crystal & space group & system & theory & remark & result \\
\hline
HfO2 & Pca21, No. 29 & Y atom occupying a Hf lattice site neighboring an interstitial H atom, charge +1, spin 1/2, about C1 symmetry, nucleus: Hf with 7 O at 2.05 to 2.22 Å, 2.15 Å from the atom with the most spin & PBEsol on HSE06 geometries & the electron may be partly the host's own & net unpaired spin inside the atomic Voronoi polyhedron -0.011 electrons \\
4H-SiC & - & Pt atom occupying a Si lattice site, 4H polytype, charge +1, spin 1/2, on the hexagonal site of Si, about Cs symmetry, nucleus: Si with 4 C at 1.87 to 1.90 Å, 3.14 Å from the atom with the most spin & DFT-HSE06 & - & net unpaired spin inside the atomic Voronoi polyhedron 0.016 electrons; net s-electron spin within the atom's projector augmented-wave sphere 0.002 electrons; p-projected spin magnetization within the atom's PAW sphere 0.003 electrons; d-projected spin magnetization within the atom's PAW sphere 0.003 electrons \\